First-principles data

We ran ωB97X-D3(BJ) on the gas-phase protolysis TaH3Cp2 + HI → TaH2Cp2I + H2 and found that its Ta-I distance (new bond in the first product) is 2.84 Å, its Ta-I Mayer bond order (new bond in the first product) is 0.88, its Hirshfeld charge on the Ta in the first product is 0.31 e, its H-H distance (new bond in the second product) is 0.76 Å and its H-H Mayer bond order (new bond in the second product) is 1.00.